{"compound": "Cd₂Os₂O₇ (cadmium osmate)", "space_group": "Fd3̄m, no. 227", "method": "r²SCAN shifted to the HSE06 gap", "direct absorption at 589 nm [per μm]": 14, "efficiency of an ideal solar cell 0.5 μm thick by direct absorption [%]": 20.8}
{"compound": "TiMnCoSi", "space_group": "F-43m", "method": "r²SCAN shifted to the HSE06 gap", "direct absorption at 589 nm [per μm]": 9.0, "efficiency of an ideal solar cell 0.5 μm thick by direct absorption [%]": 23.1}
{"compound": "Ba₄SiAs₄", "space_group": "P4̄3n, no. 218", "method": "r²SCAN+rVV10 shifted to the HSE06 gap", "direct absorption at 589 nm [per μm]": 18, "efficiency of an ideal solar cell 0.5 μm thick by direct absorption [%]": 29.0}
{"compound": "Fr₂Pb₂O₃", "space_group": "I2₁3, no. 199", "method": "r²SCAN+rVV10 shifted to the HSE06 gap", "direct absorption at 589 nm [per μm]": 0.00, "efficiency of an ideal solar cell 0.5 μm thick by direct absorption [%]": 11.9}
{"compound": "Rb₂NiSnBr₆", "space_group": "Fm3̄m, no. 225", "method": "r²SCAN+U+rVV10 shifted to the HSE06 gap", "direct absorption at 589 nm [per μm]": 0.00, "efficiency of an ideal solar cell 0.5 μm thick by direct absorption [%]": 18.3}
{"compound": "KEuIrH₆", "space_group": "F4̄3m, no. 216", "method": "r²SCAN shifted to the HSE06 gap", "direct absorption at 589 nm [per μm]": 0.00, "efficiency of an ideal solar cell 0.5 μm thick by direct absorption [%]": 14.2}
{"compound": "Ag₃PSe₄", "space_group": "P4̄3n, no. 218", "method": "r²SCAN shifted to the HSE06 gap", "direct absorption at 589 nm [per μm]": 2.0, "efficiency of an ideal solar cell 0.5 μm thick by direct absorption [%]": 16.7}
{"compound": "Rb₂NiPdCl₆", "space_group": "Fm3̄m, no. 225", "method": "r²SCAN+U shifted to the HSE06 gap", "direct absorption at 589 nm [per μm]": 0.00, "efficiency of an ideal solar cell 0.5 μm thick by direct absorption [%]": 4.2}
{"compound": "NbSBr", "space_group": "F4̄3m, no. 216", "method": "r²SCAN shifted to the HSE06 gap", "direct absorption at 589 nm [per μm]": 19, "efficiency of an ideal solar cell 0.5 μm thick by direct absorption [%]": 23.7}
{"compound": "TiAuIn", "space_group": "F-43m", "method": "r²SCAN shifted to the HSE06 gap", "direct absorption at 589 nm [per μm]": 76, "efficiency of an ideal solar cell 0.5 μm thick by direct absorption [%]": 16.2}
{"compound": "Ac₂U₂O₇", "space_group": "Fd3̄m, no. 227", "method": "r²SCAN+U shifted to the HSE06 gap", "direct absorption at 589 nm [per μm]": 0.97, "efficiency of an ideal solar cell 0.5 μm thick by direct absorption [%]": 17.9}
{"compound": "pyrochlore Dy₂V₂O₇", "method": "r²SCAN+U shifted to the HSE06 gap", "direct absorption at 589 nm [per μm]": 0.00, "efficiency of an ideal solar cell 0.5 μm thick by direct absorption [%]": 7.1}